Computed values

[GGA-PBEsol] Fe3Si (Fm-3m), Ir substituting for Si, 1 in 8: substitution energy = 2.10 eV
[SevenNet-l3i5 (machine-learned potential)] Sc2Se3 (scandium(III) selenide) (C2/c, No. 15), substitutional Y impurity at the Sc site (site 1 of 2), 1/12 substitution: substitution energy = -0.38 eV
[r²SCAN] Ni-Sn compound Ni10Sn3 (P63/m, No. 176), substitutional Sb impurity at the Sn site, 1/6 substitution: substitution energy = 0.03 eV
[r²SCAN] Hf-Ru compound Hf5Ru3 (P4/mmm, No. 123), substitutional Ir impurity at the Ru site (site 1 of 2), 1/12 substitution: substitution energy = -0.62 eV
[GGA-PBEsol] barium tin sulfide Ba2Sn3S8 (C2/m, No. 12), substitutional As impurity at the S site (site 2 of 3), 1/16 substitution: substitution energy = 2.05 eV
[r²SCAN] CsAlTe2 (C2), Sb substituting for Te (4-fold site), 1 in 16 (remark: doubtful: it includes the strain energy of another functional's geometry): substitution energy = 1.80 eV
[r²SCAN] palladium bismuth manganese oxide Pd3Bi2MnO8 (P-1, No. 2), substitutional Pb impurity at the Bi site, 1/4 substitution: substitution energy = -0.19 eV
[HSE] tantalum aluminum carbide Ta3Al2C (P4132, No. 213), substitutional Mo impurity at the Ta site, 1/12 substitution (remark: doubtful): substitution energy = 0.77 eV
[r²SCAN] Cd3Hg5Se8 (Pm), In substituting for Cd (site 1 of 3), 1 in 6: substitution energy = 0.39 eV
[rev-vdW-DF2] magnesium zirconium oxide Mg2Zr3O8 (C2/m, No. 12), substitutional Sb impurity at the Zr site (site 2 of 2), 1/6 substitution (remark: doubtful: it includes the strain energy of another functional's geometry): substitution energy = 7.05 eV
[MACE-MPA-0 (machine-learned potential)] Fe-Co-Pd compound Fe2CoPd9 (P4/mmm, No. 123), substitutional Au impurity at the Pd site (site 1 of 4), 1/36 substitution: substitution energy = 0.09 eV
[LDA] Au-Ag-In compound AuAg15In4 (P4/mmm, No. 123), substitutional Si impurity at the In site (site 2 of 2), 1/8 substitution (remark: doubtful: it includes the strain energy of another functional's geometry): substitution energy = 0.83 eV
[r²SCAN] titanium indium nitride Ti2InN (P63/mmc, No. 194), substitutional Hf impurity at the Ti site, 1/16 substitution: substitution energy = 0.32 eV
[r²SCAN] strontium zirconium palladium telluride SrZrPdTe3 (P21/m, No. 11), substitutional Sn impurity at the Pd site, 1/4 substitution: substitution energy = 1.76 eV
[HSE] cesium mercury iodide Cs2Hg3I8 (P1, No. 1), substitutional Tl impurity at the Cs site, 1/4 substitution (remark: doubtful: it includes the strain energy of another functional's geometry): substitution energy = 2.11 eV
[mBEEF] zirconium tantalum tungsten carbide Zr2TaWC4 (P2/m, No. 10), substitutional Mo impurity at the Ta site, 1/4 substitution (remark: doubtful: it includes the strain energy of another functional's geometry): substitution energy = 1.50 eV
[GGA-PBEsol] Ba2TiOF6 (Cc, No. 9), substitutional Cl impurity at the F site (site 2 of 6), 1/24 substitution: substitution energy = 2.63 eV
[r²SCAN] NaBi2TaO6 (R3), W substituting for Ta, 1 in 4 (remark: doubtful: the run may have ended in a false, metastable or unconverged electronic or spin state): substitution energy = 3.90 eV
[LDA] zirconium lead selenide Zr5Pb3Se (P63/mcm, No. 193), substitutional Te impurity at the Se site, 1/4 substitution (remark: doubtful: it includes the strain energy of another functional's geometry): substitution energy = 1.82 eV
[r²SCAN] Sn5Ge3Si4 (P3m1, No. 156), substitutional O impurity at the Ge site (next to 3 Ge and 1 Sn), 1/9 substitution: substitution energy = 0.01 eV
[GGA-PBEsol] BeCdGeO4 (I-4, No. 82), substitutional Bi impurity at the Ge site, 1/5 substitution: substitution energy = 3.75 eV
[HSE] AlBP2 (Pmn21, No. 31), substitutional In impurity at the Al site, 1/8 substitution: substitution energy = 1.42 eV
[PET-OMat-S (machine-learned potential)] Ta-Ni-Ga compound TaNi14Ga (P4/mmm, No. 123), substitutional Pd impurity at the Ni site (site 1 of 5), 1/28 substitution: substitution energy = 0.10 eV
[GGA-PBEsol] anti-rutile dititanium nitride, substitutional Ta impurity at the Ti site, 1/16 substitution: substitution energy = 0.65 eV
[r²SCAN] V2Si2O7 (Fd-3m), F substituting for O (next to 4 V), 1 in 28: substitution energy = 1.18 eV
[SevenNet-0 (machine-learned potential)] CsCaHF2 (P4/mmm, No. 123), substitutional Ba impurity at the Cs site, 1/8 substitution: substitution energy = -1.04 eV
[SG4] CdAs2 (cadmium diarsenide) (I4122, No. 98), substitutional Cu impurity at the Cd site, 1/8 substitution: substitution energy = 0.92 eV
[MACE-MPA-0 (machine-learned potential)] HfPd3Te7Se (P3m1), Ni substituting for Pd (site 3 of 3), 1 in 9 (remark: doubtful: it includes the strain energy of another functional's geometry): substitution energy = 0.26 eV
[r²SCAN] BaAg2SnS3Se (P1), Mn substituting for Ag (site 2 of 2), 1 in 8: substitution energy = -0.20 eV
[GGA-PBEsol] Nb-Rh-Cu compound NbRhCu4 (F-43m, No. 216), substitutional vanadium impurity at the Nb site, 1/4 substitution: substitution energy = 1.02 eV
[rMS-RPBEl] β′-Mg9Si5, substitutional In impurity at the Si site (site 3 of 3), 1/10 substitution: substitution energy = 0.42 eV
[MACE-MPA-0 (machine-learned potential)] Ba4PbSeI2 (P2/m, No. 10), substitutional S impurity at the I site (site 1 of 2), 1/8 substitution: substitution energy = -0.18 eV